Computed values

* Na2LiBr3 [Immm]: r2SCAN+rVV10 shifted to the HSE06 gap n(0) 1.73, electronic dielectric constant 2.99, real part of the complex refractive index at 589 nm 1.76, Δn (long-wavelength limit) 0.001, Δn(589 nm) 0.001, Abbe's number 37
* Sr2NiSbO6 [I4/m]: r2SCAN+U shifted to the HSE06 gap n(0) 2.50, electronic dielectric constant 6.26, real part of the complex refractive index at 589 nm 3.83, Δn (long-wavelength limit) 0.319, Δn(589 nm) 0.621, direct absorption edge (α = 1 μm⁻¹) 1.98 eV
* bismuth tellurium bromide (BiTeBr) [P3m1]: r2SCAN+rVV10 shifted to the HSE06 gap n(0) 3.14, electronic dielectric constant 9.83, real part of the complex refractive index at 589 nm 3.83, Δn (long-wavelength limit) 0.271, Δn(589 nm) 0.556, direct absorption edge (α = 1 μm⁻¹) 1.94 eV
* C10H12Ag2N2O6S8 [P21/c]: r2SCAN+rVV10 shifted to the HSE06 gap n(0) 1.98, electronic dielectric constant 3.94, real part of the complex refractive index at 589 nm 2.09, Δn (long-wavelength limit) 0.282, Δn(589 nm) 0.350, direct absorption edge (α = 1 μm⁻¹) 2.54 eV
* Ag₂P₂O₇ [C2/m]: r2SCAN shifted to the HSE06 gap n(0) 2.32, electronic dielectric constant 5.38, real part of the complex refractive index at 589 nm 3.66, Δn (long-wavelength limit) 1.010, Δn(589 nm) 3.150, direct absorption edge (α = 1 μm⁻¹) 2.17 eV
* Ag2Sc2HfS6 [P-31m]: r2SCAN shifted to the HSE06 gap n(0) 2.80, electronic dielectric constant 7.86, real part of the complex refractive index at 589 nm 3.24, Δn (long-wavelength limit) 0.027, Δn(589 nm) 0.057, direct absorption edge (α = 1 μm⁻¹) 2.32 eV
* RaMn(AsO4)2 [C2/m]: r2SCAN+U shifted to the HSE06 gap n(0) 1.92, electronic dielectric constant 3.69, real part of the complex refractive index at 589 nm 1.98, Δn (long-wavelength limit) 0.034, Δn(589 nm) 0.040, Abbe's number 21
* Ga₂MnTeSe₃ [P1]: r2SCAN+rVV10 shifted to the HSE06 gap n(0) 2.65, electronic dielectric constant 7.00, real part of the complex refractive index at 589 nm 2.91, Δn (long-wavelength limit) 0.032, Δn(589 nm) 0.055, direct absorption edge (α = 1 μm⁻¹) 2.57 eV